According to r2SCAN meta-GGA, monoclinic barium dititanate in C2 has a calculated Eg of the non-polar reference phase of 2.29 eV.
According to r2SCAN meta-GGA, tetragonal PtSnO4 in I4_1md has a highest thickness-shear piezoelectric coupling K² of 0.0 %, a maximum e31,f of 0.12 C/m2 and a highest figure of merit for piezoelectric energy harvesting of 0.16 GPa.
According to HSE06 with spin–orbit coupling, β-silver bismuth selenide has an intrinsic conductivity normalised by the relaxation time τ at room temperature of 0.0017 ×10¹⁸ per Ω m s, an intrinsic conductivity normalised by the relaxation time τ at 600 K of 0.23 ×10¹⁸ per Ω m s and an intrinsic conductivity normalised by the relaxation time τ at 900 K of 1.6 ×10¹⁸ per Ω m s.
According to PBEsol with spin–orbit coupling, hexagonal BaZnSn in P6_3/mmc has a ħω_p,a of 2.0 eV and a ħω_p,c of 1.0 eV.
According to r2SCAN meta-GGA, tetragonal ordered ZnSn0.5Ge0.5P2 in I-4 (for T = 300 K) has an a-axis phonon thermal conductivity κph of 33 W/m·K, a phonon thermal conductivity along b of 33 W/m·K and a κph ∥ c of 32 W/m·K.
According to HSE06 with spin–orbit coupling, electrons in RbLiSO4 in P21/c has a thermopower at 600 K for a doping level of 1e+18 cm⁻³ of -511 μV K⁻¹, a thermopower at 600 K for a doping level of 1e+19 cm⁻³ of -315 μV K⁻¹ and a thermopower at 600 K for a doping level of 1e+20 cm⁻³ of -137 μV K⁻¹.
At the r2SCAN+U level, orthorhombic cobalt orthovanadate in Cmc2_1 shows a maximum phonon frequency of 918 1/cm, an ωLO,max at Γ of 911 1/cm, an arithmetic mean of the phonon frequencies of 379 1/cm, a Debye characteristic temperature from the first moment of the phonon spectrum of 727 K, a maximum phonon gap of 163 1/cm and a ZPVE of 70.4 meV atom⁻¹.
According to r2SCAN with spin–orbit coupling, holes in α-Y2TiO5 has a highest power factor normalised by the relaxation time at room temperature of 19 ×10¹⁰ W/(m K² s), a highest power factor normalised by the relaxation time at 600 K of 22 ×10¹⁰ W/(m K² s) and a highest power factor normalised by the relaxation time at 900 K of 23 ×10¹⁰ W/(m K² s).
At the HSE06 hybrid DFT level, triclinic GeV2O6 in P-1 shows an optical permittivity ε_opt of 5.14, a refractive index of 2.27, a Δn of 0.562, an optical reflectivity at photon energies below Eg of 0.150 and a high-frequency polarizability α∞ of 12.9 Å³ per formula unit.
At the r2SCAN+U level, CrIrF6 in R-3 (at 600 K) shows an upper cut-off frequency enclosing 50% of the integrated spectral thermal conductivity κ(ω) for 100 nm grains of 78 1/cm and an upper cut-off frequency enclosing 90% of the integrated spectral thermal conductivity κ(ω) for 100 nm grains of 200 1/cm.
At the r2SCAN+rVV10 level, tetragonal CuIn5Se8 in P-42m (for T = 300 K) shows a median mean free path of heat-carrying phonons of 57 nm, a median speed of heat-carrying phonons of 1.6 km/s and a thermal-conductivity-weighted median phonon lifetime of 30 ps.
According to r2SCAN meta-GGA, rhombohedral CuZrNS in R-3m (for T = 300 K) has a median mean free path of heat-carrying phonons of 10 nm, a median speed of heat-carrying phonons of 2.8 km/s and a thermal-conductivity-weighted median phonon lifetime of 4.0 ps.